Calculated properties

r²SCAN+rVV10 predicts that I4/mmm In(101) on an I4/mcm SrS2(112) substrate has a shortest distance across of 2.72 Å and an interface dipole of 0.714 eV. r²SCAN+rVV10 predicts that R-3m HgIn(11-20) on a Fm-3m SrS(100) substrate has a shortest distance across of 2.77 Å and an interface dipole of 1.53 eV. r²SCAN+rVV10 predicts that P6/mmm ZrB2(0001) on a P2_1/c ZrO2(110) substrate, coincidence cell 2 has a shortest distance across of 2.14 Å and an interface dipole of 2.36 eV. r²SCAN+rVV10 gives Pm-3m LuPd(110) on a P6_3mc AlN(10-10) substrate a shortest distance across of 2.23 Å and an interface dipole of -0.253 eV.